First-principles data

Crystal; Symmetry; Case; Method; Theoretical widest gap near the Fermi level [eV]; Theoretical gap between filled and empty levels [eV]; lab value
monoclinic MgCdZn3O5; Cm; neutral Mg self-interstitial, 30-atom cell; HSE06; 1.517; 1.517; -
cubic potassium fluoride (KF); Pm-3m; -; TM; 6.918; 6.918; KF (NaCl structure, Fm-3m): band gap 11.0 eV (approximate value)